Calculated properties

Ba2SrTaO6 (C2/m) by r2SCAN → unscreened plasma frequency 0.92 eV, root mean square (RMS) electron velocity on the Fermi surface 0.90 ×10⁵ m/s, ρλ 57.9 ×10⁻¹⁶ Ω m², minimum plasma energy ħω_p 0.85 eV, maximum plasma frequency 1.00 eV, resistivity–mean free path product along the best axis 50.9 ×10⁻¹⁶ Ω m²
Na3Sc3GeO8 (R-3m, #166) by r2SCAN → density of states effective mass for electrons 0.63 mₑ, effective density of states for electrons at T = 300 K 1.2e+19 per cm³, energy offset of the second conduction band from the first 1.39 eV, mh* 3.3 mₑ, m*_DOS,h 13 mₑ, effective density of states at the valence band edge at 300 K 1.2e+21 per cm³
RhGeSbO6 (P-31c) by r2SCAN → bulk modulus B 215 GPa
MgReF6 (R-3) by r2SCAN → computed smallest valence-to-conduction band separation at the same k-point 4.27 eV, computed fundamental gap including spin–orbit effects 2.29 eV